optB86b-vdW gives a bilayer of GaSe-type Ga2SSe (S-Ga-Ga-Se from the bottom) on HfS2 in AbC BaaB stacking (stacking written from the bottom layer up, anion sites capitalized, lattice mismatch fully accommodated by strain) (remark: not checked against measurements; sensitive to the choice of valence shells) an energy relative to AbC AccA stacking of 9.88 meV per unit cell and an interlayer spacing between the facing atomic planes of 3.098 Å.
r²SCAN+rVV10 gives a bilayer of GaSe-type GaInS2 (S-In-Ga-S from the bottom) on HfSe2 in AbC CbbC stacking (stacking written from the bottom layer up, anion sites capitalized, lattice mismatch fully accommodated by strain) (remark: not checked against measurements) an energy relative to AbC AccA stacking of 73.96 meV per unit cell, an interlayer spacing between the facing atomic planes of 3.719 Å and an electrostatic potential step (vacuum above minus below) of 433.3 mV.
optB86b-vdW gives a bilayer of GaSe-type Ga2SeTe (Te-Ga-Ga-Se from the bottom) on SnSe2 in AbC CbbC stacking (stacking written from the bottom layer up, anion sites capitalized, lattice mismatch fully accommodated by strain) (remark: not checked against measurements; rough, as the gap is nearly or fully closed; sensitive to the choice of valence shells) an energy relative to AbC AccA stacking of 97.14 meV per unit cell and an interlayer spacing between the facing atomic planes of 3.938 Å.
rev-vdW-DF2 predicts that a bilayer of GaSe-type GaInSe2 (Se-In-Ga-Se from the bottom) on ZrSe2 in AbC CbbC stacking (stacking written from the bottom layer up, anion sites capitalized, lattice mismatch fully accommodated by strain) (remark: not checked against measurements; sensitive to the choice of valence shells) has an energy relative to AbC AccA stacking of 76.59 meV per unit cell and an interlayer spacing between the facing atomic planes of 3.628 Å.
r²SCAN+rVV10 gives a bilayer of GaSe-type GaInS2 (S-In-Ga-S from the bottom) on ZrS2 midway between AbC AccA and AbC BaaB stacking (stacking written from the bottom layer up, anion sites capitalized, lattice mismatch fully accommodated by strain) (remark: not checked against measurements) an energy relative to AbC AccA stacking of 18.94 meV per unit cell, an interlayer spacing between the facing atomic planes of 3.171 Å and an electrostatic potential step (vacuum above minus below) of 428.4 mV.